Calculated properties

Task: estimate the HSE06 hybrid DFT result for triclinic C15H12F2N4O (space group No. 2).
Answer: calculated band gap 3.49 eV

Q: What does r2SCAN+rVV10 give for La3Sb3N (space group C2/m)?
A: The calculated band gap with spin-orbit coupling is 0.00 eV.

Q: What does r2SCAN+rVV10 give for triclinic C20H13IO2S (space group No. 2)?
A: The electrons per atom (filled shells, C 2p) is 2.8, the band centre from the valence band top (filled shells, C 2p) is -4.73 eV, the electrons per atom (filled shells, H 1s) is 0.7, the band centre from the valence band top (filled shells, H 1s) is -5.82 eV, the electrons per atom (filled shells, O 2p) is 4.4 and the band centre from the valence band top (filled shells, O 2p) is -4.03 eV.

Q: What does r2SCAN with spin–orbit coupling give for cubic MgIn2VF6 (space group No. 225)?
A: The spin magnetisation is 0.25 T.

Task: estimate the r2SCAN+U result for Ba2MgPuO6 (space group Fm-3m).
Answer: electrons per atom (filled shells, Ba 5p) 5.9, band centre from the valence band top (filled shells, Ba 5p) -11.30 eV, electrons per atom (filled shells, Pu 6d) 1.8, band centre from the valence band top (filled shells, Pu 6d) -3.59 eV, electrons per atom (filled shells, Pu 5f) 4.7 and band centre from the valence band top (filled shells, Pu 5f) -2.20 eV

Task: estimate the r2SCAN+rVV10 result for orthorhombic BaBiP (space group No. 63).
Answer: colour CIELAB (L*) 80, colour CIELAB (a*) 3, colour CIELAB (b*) 21 and colour CIELAB (C*) 21

Q: What does r2SCAN+U+rVV10 give for hexagonal Mn(OH)Br (space group No. 186)?
A: The mean Bader charge (Mn) is 1.48 e, the mean Bader charge (O) is -1.35 e, the mean Bader charge (H) is 0.58 e and the mean Bader charge (Br) is -0.72 e.

Q: What does HSE06 hybrid DFT give for rhombohedral Cu2OsCl6 (space group No. 148)?
A: The calculated least direct gap is 1.21 eV.

Q: What does r2SCAN meta-GGA give for monoclinic Mg3Ru5P4 (space group No. 6)?
A: The states at the Fermi level is 0.46 per eV per atom.

Task: estimate the r2SCAN with spin–orbit coupling result for triclinic Sr2(Se2O5)(SeO3) (space group No. 2).
Answer: valence spin splitting 0.00 meV, valence spin splitting coefficient α 0.00 eV Å, conduction spin splitting 0.00 meV and conduction spin splitting coefficient α 0.00 eV Å

Q: What does r2SCAN meta-GGA give for orthorhombic Ti2VAl (space group No. 63)?
A: The magnetisation is 0.34 T and the spin polarisation at Fermi level is -59 %.

Task: estimate the r2SCAN meta-GGA result for tetragonal MnNiIr2 (space group No. 123).
Answer: reflectance (450 nm) 69 %, reflectance (550 nm) 64 %, reflectance (633 nm) 67 % and reflectance (650 nm) 67 %

Task: estimate the r2SCAN+U result for triclinic SrV3(BO3)4 (space group No. 1).
Answer: bulk modulus 166 GPa

Task: estimate the r2SCAN meta-GGA result for tetragonal ZrRh2Al5 (space group No. 139).
Answer: nearest neighbours (Rh–Al) 2.47 Å and nearest neighbours (Zr–Al) 2.88 Å

Q: What does r2SCAN meta-GGA give for monoclinic Ba3Ir2Zn (space group No. 14)?
A: The nearest neighbours (Ir–Zn) is 2.47 Å and the nearest neighbours (Ba–Ir) is 2.98 Å.

Q: What does r2SCAN meta-GGA give for tetragonal Ba2MgPd3Sn4 (space group No. 115)?
A: The energy of formation is -0.68 eV/atom.